[HISS] C-for-Si substitution in the near-interface region of SiO2 on polar-oriented 4H-SiC, 0.8 Å into the 4H-SiC from interface 1, the Si face, (0001), of 4H-SiC against SiO2, at a site bonded to 3 C + 1 O, Fermi level at the VBM of 4H-SiC, against graphite and Si (remark: one site in one model; includes a wider rearrangement of the stack; not checked against measurements): defect formation energy in charge state +2 = 3.49 eV
[r2SCAN] a-InGaZnO (In:Ga:Zn = 1:1:2), O atom (bonded to 2 In and 2 Zn at 2.03 to 2.12 Å), sample 6, generated by quenching, no defect introduced (remark: such values missed their lab check; a learned potential made the glass): ¹⁷O quadrupole coupling constant (C_Q) = -3.23 MHz, η_Q = 0.69
[rev-vdW-DF2] adsorbed CH2C(CH2)O on Cu(111): net Bader charge of the adsorbate = -0.74 e, adsorbate-induced work function change, one adsorbate per 0.9 nm² = -0.38 eV, top harmonic vibrational frequency of the adsorbed species = 3103 1/cm
[PBE0-D3(BJ)//ωB97X-D3(BJ)] electron-induced loss of a singly charged oxygen cation from gas-phase HfO(OH)2 leaving neutral Hf(OH)2 and 2 free electrons (remark: not checked against measurements): thermodynamic threshold (T = 0 K) = 20.73 eV
[harmonic transition-state theory on rev-vdW-DF2] the reaction CHCHCHCC* → CHCHCC* + CH* on Al-terminated Al3Ta(110) (remark: this method missed its lab check on barriers): log10 k_f(200 °C) in s⁻¹ = -4.3, log10 k_f(300 °C) in s⁻¹ = -1.3, log10 k_f(400 °C) in s⁻¹ = 0.8, lg(k_rev/s⁻¹) at 300 °C, site-normalised, unit coverages = 1.8
[scalar-relativistic Hartree-Fock] two-atom system of uncharged Sc and Au in free space, spin treatment: unrestricted, state: lowest found (remark: unlike r2SCAN's): 2M_S at R = 0.3 Å = 0.00, 2M_S at R = 0.45 Å = 4
[rev-vdW-DF2//r²SCAN+rVV10] non-crystalline Si3N4 with surface concentrations [NH2] = 4.3 nm⁻² and [NH] = 4.3 nm⁻², etch step (*N)3Si(NH2) + HF(g) → (*N)2SiF(NH2) + *NH (HF breaking the Si-N back bond, with a neighbouring group of the surface as the proton's relay), Si site with initial Si-N bond lengths of 1.73, 1.73, 1.79 and 1.79 Å, cleavage of the 1.79 Å bond, 1.16 nm² surface cell (remark: not checked against measurements; its edge-sharing tetrahedra may be unusually reactive; one patch of a glass that a learned potential made; one site of one small amorphous model; the surface is metastable, as it has a lower form): E_rxn (product minus isolated reactants) = -1.90 eV
[transition-state theory on optB88-vdW//r²SCAN+rVV10] pristine Ru(0001), reaction Ru(tmm)(CO)3 → C7H5O3Ru* + H* (by C-H scission; Ru(tmm)(CO)3 = tricarbonyl(trimethylenemethane)ruthenium) at a full inhibitor layer of benzenethiol (bound by PhSH → C6H5* + S* + ½ H2; 1.9 per nm²), A = 1.57 nm², P = 10 Pa (remark: not checked against measurements; assumes that the H is carried off; the inhibitors move aside, over an unknown barrier; with estimated vibrations): log10(r_net / s⁻¹) per site at 150 °C, competing reactions neglected = -12.8, log10(r_net / s⁻¹) per site at 250 °C, competing reactions neglected = -10.6, log10(r_net / s⁻¹) per site at 350 °C, competing reactions neglected = -9.1
[optB86b-vdW on r²SCAN geometries] CuAl2 (space group I4/mcm), Al-site Zn, chemical potentials bounded by the elemental phases or spontaneous vacancy formation, competing compounds not considered (remark: not checked against measurements): Zn impurity formation energy in the Cu-rich limit, referenced to bulk Zn = 0.11 eV, Zn impurity formation energy in the Al-rich limit, referenced to bulk Zn = 0.35 eV
[r²SCAN+rVV10] SiO2(0001) (α-quartz, 9.7 geminal silanols per nm² as prepared) after adsorption of HCl to a coverage of 5.6 per nm², in-plane supercell area: 1.44 nm2: q_O from Bader analysis before modification, averaged over surface O that will bond to 1 added H = -1.47 e, final-state mean Bader charge of surface oxygen bonded to 1 added H = -1.42 e
[r²SCAN+rVV10 on rescaled r²SCAN geometries] IrSi (space group Pnma), N trapped at a vacancy of Ir, N next to 3 Si and 1 Ir, including the vacancy's formation, N taken from N2 gas, removed Ir referred to the pure element (remark: not checked against measurements): heat of solution without zero-point correction = 1.83 eV, dissolution energy with r2SCAN zero-point correction = 1.86 eV
[LAK on r²SCAN geometries] a-In-Ga-O (cation ratio In:Ga = 1:2), H atom (neighbours Ga at 1.68 Å (which has 4 O), Ga at 1.70 Å (4 O); nearest O at 2.47 and 2.52 Å) at an O vacancy holding one H (charge 0; as H on metal; the missing O was bonded to 1 In and 2 Ga; nearest metals Ga at 1.6 Å, Ga at 1.7 Å, In at 2.9 Å, Ga at 3.1 Å and Ga at 3.2 Å) (remark: not checked against measurements; a learned potential made the glass; this form is never the stable one in HSE06): isotropic hyperfine constant A_iso of ¹H = 7.3 MHz, ¹H hyperfine coupling tensor principal component (smallest in magnitude) = 6.5 MHz, principal hyperfine parameter A_ii of ¹H (second largest in magnitude) = 6.7 MHz, principal ¹H hyperfine coupling constant of greatest magnitude = 8.7 MHz
[harmonic transition-state theory on r²SCAN+rVV10//rev-vdW-DF2] the reaction SiI3CH3* → CH3* + SiI3* on Mo(110) (remark: the same calculation in rev-vdW-DF2 missed its lab check on barriers; it probably has a faster way to split; only an estimate, as no saddle converged; a reactant or product has no intact minimum): lg(k_rev/s⁻¹) at 300 °C, site-normalised, unit coverages = -4.3
[PBE0-D3(BJ) on r²SCAN+rVV10 geometries] porous organosilicate glass (SiCOH) with two methyl groups to three Si (modelled as Si27C18O45H54), reaction Si-O + HCl → Si-Cl + H-O of one molecule with one Si-O bond, mean over 3 typical bonds (remark: the same calculation in r2SCAN+rVV10 missed its lab check on reaction energies; the glass is a bond-switching model): energy of the product minus that of the free molecule plus the empty glass = 0.45 eV
[r²SCAN + Boltzmann transport with a constant mean free path] ZrGa (space group I41/amd), after r2SCAN structural relaxation (remark: this method missed its lab check; the mean Hall coefficient's sign depends on the scattering that is assumed; the bands' parts of the mean Hall coefficient nearly cancel, so unequal scattering could change even its sign; so anisotropic that a polycrystal's value can lie far from the mean): low-field Hall coefficient R_0 for H ∥ a at T = 295 K = -0.198 ×10⁻¹⁰ m³/C, low-field ordinary R_H (295 K, H ∥ c) = 0.195 ×10⁻¹⁰ m³/C, directional mean of the ordinary Hall coefficient for ω_cτ ≪ 1 at 295 K (R_H < 0 for electrons) = -0.067 ×10⁻¹⁰ m³/C
[HSE06] rutile SnO2 (space group P42/mnm), O-site C, charge -1, spin 1/2, about C2v symmetry, nucleus: Sn with 5 O at 2.06 to 2.12 Å and 1 C at 2.08 Å, 2.08 Å from the atom with the most spin, mean of 3 alike: net spin within the atom's Voronoi cell = 0.002 electrons, PAW-sphere s spin population of the atom = -0.013 electrons, N_p↑ − N_p↓ in the atom's PAW sphere = -0.004 electrons, d-orbital spin population in the atom's PAW sphere = 0.009 electrons, f-orbital spin population in the atom's PAW sphere = 0.006 electrons
[r²SCAN+rVV10] am-Al2O3 with 7.2 F per nm² of surface, reaction Al* + CO(g) → Al(CO)* at a top Al atom (originally bonded to 2 O and 2 F), in-plane supercell area: 1.11 nm2 (remark: not checked against measurements; a state may be metastable; one patch of a glass that a learned potential made; the surface is metastable, as it has a lower form): reaction energy of ligand uptake = -0.30 eV
[LDA] rock salt GaN with Sc on 58.3% of the cation sites, stress-free, one quasi-random Sc28Ga20N48 cell: a lattice parameter = 4.339 Å
[r²SCAN on r²SCAN+rVV10 geometries] clean NiAl(110) slab, surface Ni atom (bonded to 6 Al and 4 Ni, and to C of the adsorbate; 0.1 Å below the adsorbate-free surface's top heavy atom; one of 2 alike) beside reacted InMe3 (split into C2H6In (on Al and Ni) and CH3 (on Al and Ni)), adsorbate coverage of 1.08 per nm² (remark: other products may be lower): ground-state Bader charge of Ni = -1.30 e, net Bader charge of the core-ionized nickel atom, core-hole charge included = -0.54 e
[r²SCAN on r²SCAN+rVV10 geometries] clean β-Ga2O3(010) surface, surface O atom (bonded to H and 2 Ga; 0.2 Å below the adsorbate-free surface's top heavy atom) beside reacted acetylacetone (enol) (split into C5H7O2 (on Ga) and H (on O)), adsorbate coverage of 0.73 per nm² (remark: the surface is metastable, as it has a lower form; other products may be lower): ground-state Bader charge of O = -1.27 e, net Bader charge of the core-ionized oxygen atom, core-hole charge included = -0.84 e
[ωB97M-V//r²SCAN+rVV10] fluorinated m-HfO2(-111) with 18.3 F/nm², reaction Hf(HCOO)* + F* + HCOOH(g) → Hf(HCOO)2* + HF(g) at a top Hf atom (originally bonded to already come out onto the surface, 6.3 Å from its site, and has 6 F), 1.31 nm² cell of a rebuilt version of the surface (remark: not checked against measurements; the surface has many rebuilt forms, and lower ones may exist; the surface is metastable, as it has a lower form): reaction energy of ligand uptake = -0.77 eV
[r²SCAN ΔSCF on r²SCAN+rVV10 geometries] HfO2(-111) (monoclinic, hydroxylated, 2.3 terminal OH nm⁻² + 2.3 bridging OH nm⁻²), surface Hf atom (bonded to 6 O, and to Br of the adsorbate; 1.8 Å below the adsorbate-free surface's top heavy atom) beside the adsorbed product of the step O-H* + O-HfBr3* → (O)2HfBr2* + HBr (earlier: HfBr4 binds at O-H and loses Br as HBr), adsorbate coverage of 0.76 per nm² (remark: its lab check passed, but had no case like this; the product may have lower forms; less sure for a transition metal in a compound): Hf 4f7/2 binding energy shift relative to the substrate peak = 0.09 eV, ΔBE_initial(Hf 4f7/2) vs. substrate peak = 0.10 eV, final-state contribution to the Hf 4f7/2 core-level shift relative to the substrate peak = -0.01 eV
[PBEsol on HSE06 geometries] InGaZnO4 (space group P2/m), W-vacancy pair (W_{In}–V_{In}), Ga and Zn ordered in rows, charge +1, spin 1/2, on the In site with 6 O at a mean 2.19 Å and the In site with 6 O at a mean 2.19 Å, about C1 symmetry, nucleus: In with 6 O at 2.12 to 2.25 Å, 2.22 Å from the atom with the most spin: NQCC of ¹¹⁵In = 148 MHz, net spin within the atom's Voronoi cell = -0.004 electrons
[optB88-vdW//rev-vdW-DF2] bimolecular surface reaction of WO2Cl2 and BH2 adsorbates to WO2Cl and BH2Cl adsorbates on the (110) face of tungsten (remark: this method puts whole depositions too far uphill; a pose with a barely broken bond is lower): energy change of the surface reaction, each species adsorbed on its own = 0.18 eV